Computed values

compound & space group & case & method & remark & result \\
\hline
Co$_{3}$Si & I4/mcm & substitutional zinc impurity at the silicon site, 1 out of 8 & HSE & doubtful: it includes the strain energy of another functional's geometry & energy of substitution 0.6 eV \\
Sc$_{2}$IrCu & P4/mmm & neutral antisite scandium on the iridium sublattice, simulation box of 32 atoms & HSE & - & electronic DOS in a window of about ±0.4 eV centered on the Fermi energy 0.476 states/eV per atom \\
titanium trisulfide & P2$_{1}$/m & substitutional tellurium impurity at the sulfur site (site 2 of 3), 1 out of 24 & vdW-DF-cx & doubtful: it includes the strain energy of another functional's geometry & energy of substitution 1.2 eV \\
ordered PbS$_{0.75}$Se$_{0.25}$ & Fmm2 & substitutional antimony impurity at the lead site (next to 5 S and 1 Se), 1 out of 16 & GGA-PBEsol & - & lattice parameter along the a axis 8.366 Å; b-axis lattice constant 11.89 Å; c lattice constant 8.465 Å; average distance from the impurity site to the 6 nearest atoms 2.849 Å; change in average atomic volume -0.386 % \\
In2Al4As3Sb3 & P1 & Sn substituting for As (next to 3 Al and 1 In), 1 in 6 & r²SCAN & - & energy of substitution 1.7 eV \\
WRuB$_{4}$ & P$\bar{6}$m2 & substitutional hafnium impurity at the tungsten site, 1 out of 4 & GGA-PBEsol & - & electronic DOS in a window of about ±0.4 eV centered on the Fermi energy 0.328 states/eV per atom \\
Ti$_{2}$CoNi & Amm2 & - & HSEsol & - & theoretical E$_{g}$ 0.0 eV \\
chalcopyrite zinc germanium nitride (110) & - & film 4.8 angstroms in thickness & SOGGA & - & electron affinity χ 4.3 eV \\
Pb3Zr2TiO9 & Cm & Bi substituting for Zr, 1 in 6 & r²SCAN & - & lattice parameter along the a axis 5.767 Å; b-axis lattice constant 17.38 Å; c lattice constant 4.269 Å; average distance from the impurity site to the 6 nearest atoms 2.216 Å; change in average atomic volume 1.624 % \\
YSc4N5 & I4/m & - & HSE & - & theoretical minimum direct band gap 1.693 eV \\
Ga$_{4}$N$_{2}$PAs (010) & Cm & film 8.8 angstroms in thickness & r²SCAN+D4 & - & theoretical minimum direct band gap 0.590 eV \\
BaCa$_{2}$Mg (110) & P4mm & film 8.7 angstroms in thickness & r²SCAN & doubtful & electronic DOS in a window of about ±0.2 eV centered on the Fermi energy 1.275 states/eV per atom \\
beta-sodium gallate (010) & - & film 7.2 angstroms in thickness & r²SCAN+rVV10 & - & electron affinity χ 3.1 eV \\
SrInBF$_{6}$ & P1 & sheet, 1 monolayer & HSE & doubtful & electron affinity χ 3.3 eV \\
Mo$_{4}$Cr$_{3}$ (100) & I4/mmm & film 7.5 angstroms in thickness & GGA-PBEsol & - & electronic DOS in a window of about ±0.2 eV centered on the Fermi energy 1.057 states/eV per atom \\
Ga$_{2}$SiO$_{5}$ & Cmcm & substitutional nickel impurity at the gallium site, dopant: Ni, 25% & HISS & - & theoretical energy separation between the highest filled and lowest empty states 2.441 eV; total spin magnetic moment of the cell 1 μB; maximum local spin moment 0.894 μB \\
ordered W$_{0.5}$Mo$_{0.5}$S$_{0.5}$Se$_{1.5}$ & P$\bar{6}$m2 & neutral selenium-site vacancy (site 3 of 3), simulation box of 36 atoms & rVV10 & - & theoretical widest DOS gap near the Fermi level E$_{F}$ 0.355 eV; theoretical energy separation between the highest filled and lowest empty states 0.355 eV \\
PbSnSSe & P2$_{1}$/m & neutral tin-site vacancy, 32-atom cell, μ$_{i}$ = μ$_{i}$(pure element) & HSE & doubtful: it includes the strain energy of another functional's geometry & E$_{form}$ 1.5 eV \\
TaIrCu3Ni & R3m & - & MS-PBEl & - & electronic DOS in a window of about ±0.4 eV centered on the Fermi energy 0.600 states/eV per atom; ΔE$_{mix}$ vs. F$\bar{4}$3m TaIrCu$_{4}$ and F$\bar{4}$3m TaIrNi$_{4}$ 20.91 meV/atom \\
Ba$_{3}$Cu$_{6}$Si$_{2}$Ge & C2/m & - & r²SCAN & - & average volume per atom 21 Å³ per atom \\
Sc4IrCu2Zn & R-3m & (10-10) surface, 5.3 Å film & N12 & - & electronic DOS in a window of about ±0.2 eV centered on the Fermi energy 0.959 states/eV per atom \\
La$_{6}$SbBi$_{5}$ & C2/m & - & HSE & - & theoretical E$_{g}$ 0.0 eV \\
Y$_{6}$As$_{2}$SbBi$_{3}$ & P$\bar{1}$ & neutral yttrium-site vacancy (next to 2 As, 3 Bi and 1 Sb), 36-atom cell, μ$_{i}$ = μ$_{i}$(pure element) & MACE-MPA-0 (machine-learned potential) & - & E$_{form}$ 3.9 eV \\
ramsdellite titanium dioxide & - & substitutional copper impurity at the titanium site, 1 out of 8 & r²SCAN & - & total spin magnetic moment of the cell 1 μB; maximum local spin moment 0.453 μB \\